Calculations on InN (space group P-6m2) with SevenNet-l3i5 (machine-learned potential) (remark: doubtful: the cell is unstable against strain in DFT) yield a C11 of 284.9 GPa, a C12 of 105.8 GPa, a C13 of 62.44 GPa, a C33 of 454.7 GPa and a C44 of -13.78 GPa.
Calculations on intermetallic VAu (space group P4/mmm) with optPBE-vdW (remark: not the ground state; doubtful) yield an average volume per atom of 16 Å^3/atom.
With GGA-PBEsol, we obtain for Ti3Ru2Fe (space group P4/mmm) (at 12 GPa) a computed band gap of 0.0 eV.
With DFT-LDA, we obtain for Sn2Pb3Si3 (space group Amm2) (+1.5% biaxial strain in the (001) plane) (remark: doubtful: the k-mesh, or the interpolation on it, may be too coarse) an average DOS within approximately ±0.2 eV of the Fermi level of 0.151 states/eV per atom.
Calculations on intermetallic ScPtAu2 (space group P4/mmm) with SevenNet-0 (machine-learned potential) yield a VRH shear modulus G of 23.28 GPa, an isotropic Young's modulus in the Voigt–Reuss–Hill (VRH) scheme of 66.27 GPa, a C11 of 169.6 GPa, a C12 of 139.2 GPa, a C13 of 122.3 GPa and a C33 of 183.8 GPa.
With HSE, we obtain for H1 P1 Rb1 (space group P1) a Debye temperature Θ_D from the average sound velocity of 151.6 K.
Calculations on intermetallic PtNiCu2Al6 (space group P3m1) ((0001) plane strained biaxially by +0.5%) with EAM (force field) yield an average volume per atom of 16 Å^3/atom.
With PET-OMAD-S (machine-learned potential), we obtain for Ga1 Li1 Na1 S4 Sb1 (space group P2/m) an incompressibility of 48 GPa.
Calculations on MgHg3Se2Te2 (space group Cmm2) with PET-MAD-S 1.6 (machine-learned potential) yield a VRH shear modulus G of 13.54 GPa, an isotropic Young's modulus in the Voigt–Reuss–Hill (VRH) scheme of 36.67 GPa, a Voigt-Reuss-Hill Poisson ratio ν_VRH of 0.354, an aggregate compressional wave velocity V_P of 2.975 km s⁻¹, a transverse wave speed c_T in a polycrystalline solid of 1.415 km s⁻¹ and a Debye temperature Θ_D from the average sound velocity of 149.4 K.
Calculations on the hafnium tantalum tin sulfide HfTaSnS6 (space group Cm) with rev-vdW-DF2 yield an average DOS within approximately ±0.2 eV of the Fermi level of 0.238 states/eV per atom.
With PET-OMAD-S (machine-learned potential), we obtain for CaPdMg6 (space group P4/mmm) a C11 of 38.00 GPa, a C12 of 41.43 GPa, a C13 of 24.49 GPa, a C33 of 55.26 GPa and a C44 of 14.80 GPa.
Calculations on Sc2 Se1 Si1 (space group R-3m) with r²SCAN yield a crystal density of 3.946 g/cm^3, a mean NN distance of 2.721 angstrom, an a of 3.852 angstrom, a unit cell dimension c of 19.35 angstrom and a ⟨d_NN⟩ (Se site, 6-fold coordination) of 2.802 angstrom.